First-principles data

1. NbMoCo5Al (space group No. 38): r2SCAN calculated band gap 0.00 eV